DFT results

Formula	Space group	Method	Mean electron effective mass [electron masses]
CoF6NaRb2	Immm	r²SCAN+U	31.00
CrO9P3	Cc	r²SCAN+U	11.00
Ba3O9Sb2Sr	P-1	r²SCAN	0.45
Al2P2Se6	R3	r²SCAN+rVV10	0.37
Ge2S3	Pnma	r²SCAN+rVV10	0.66
Cu3Ho2RbS5	Cmcm	r²SCAN	0.68
UAs2O6	C2/m	r²SCAN+rVV10	17.00
Cu2LuO4	I41/a	r²SCAN	1.20
BiMgO6Sc2	R3	r²SCAN	6.20
Rb2SnSi3O9	P63/m	r²SCAN	0.47
V6O5F19	Cm	r²SCAN+U+rVV10	9.70
F8HgPb2Sr	Pmmm	r²SCAN	0.94